Simulation summary

HSE06 on r2SCAN+rVV10 geometries predicts that zinc and silicon co-doped GaN, hexagonal BN-like polymorph with planarity enforced, 12.5% and 12.5% of cation sites respectively (cell and ions relaxed to zero stress, single Ga₃₆Zn₆Si₆N₄₈ SQS cell) (remark: not checked against measurements) has a VBM position with the wurtzite VBM as zero, anion-aligned of 0.21 eV and a CBM offset from the wurtzite phase with alignment at the anions of -0.03 eV. HSE06 on r2SCAN+rVV10 geometries predicts that B3-type ZnO with Cd at 16.7% cation-site occupancy (cell and ions relaxed to zero stress, single Zn₄₀Cd₈O₄₈ SQS cell) (remark: not checked against measurements) has a VBM position with the wurtzite VBM as zero, anion-aligned of 0.00 eV and a CBM offset from the wurtzite phase with alignment at the anions of -0.12 eV. HSE06 on r2SCAN+rVV10 geometries gives layered hexagonal GaN doped with 50 cat% Gd, held flat (cell and ions relaxed to zero stress, single Ga₂₄Gd₂₄N₄₈ SQS cell) (remark: not checked against measurements; 4f levels left out) a VBM position with the wurtzite VBM as zero, anion-aligned of 0.55 eV and a CBM offset from the wurtzite phase with alignment at the anions of -0.17 eV. HSE06 on r2SCAN+rVV10 geometries gives rock salt ZnO with uncompensated vacancies on 6.25% of the O sites (unstrained Zn₄₈O₄₅ supercell) (remark: not checked against measurements; an electronic state is unsure) a VBM position with the wurtzite VBM as zero, anion-aligned of 1.61 eV and a CBM offset from the wurtzite phase with alignment at the anions of -0.51 eV. HSE06 on r2SCAN+rVV10 geometries gives layered hexagonal Al₀.₇₅Sc₀.₂₅N, held flat, with Zr substituted on 18.8% of cation sites and 6.25% of cation sites left vacant for charge compensation (cell and ions relaxed to zero stress, single Al₂₄Sc₁₂Zr₉N₄₈ SQS cell) (remark: not checked against measurements) a VBM position with the wurtzite VBM as zero, anion-aligned of 0.37 eV and a CBM offset from the wurtzite phase with alignment at the anions of -0.18 eV. HSE06 on r2SCAN+rVV10 geometries predicts that sphalerite-structure GaN:(Mg,Si) with 8.33 at.% Mg and 8.33 at.% Si relative to all cations (cell and ions relaxed to zero stress, single Ga₄₀Mg₄Si₄N₄₈ SQS cell) (remark: not checked against measurements) has a VBM position with the wurtzite VBM as zero, anion-aligned of 0.00 eV and a CBM offset from the wurtzite phase with alignment at the anions of -0.13 eV. HSE06 on r2SCAN+rVV10 geometries gives zinc and titanium co-doped AlN, hexagonal BN-like polymorph with planarity enforced, 16.7% and 16.7% of cation sites respectively (cell and ions relaxed to zero stress, single Al₃₂Zn₈Ti₈N₄₈ SQS cell) (remark: not checked against measurements) a VBM position with the wurtzite VBM as zero, anion-aligned of 0.84 eV and a CBM offset from the wurtzite phase with alignment at the anions of -0.42 eV. HSE06 on r2SCAN+rVV10 geometries gives zb-GaN with 18.8% of the cations replaced by Be and 6.25% of the N sites left vacant for charge compensation (cell and ions relaxed to zero stress, single Ga₃₉Be₉N₄₅ SQS cell) (remark: not checked against measurements) a VBM position with the wurtzite VBM as zero, anion-aligned of -0.06 eV and a CBM offset from the wurtzite phase with alignment at the anions of -0.12 eV.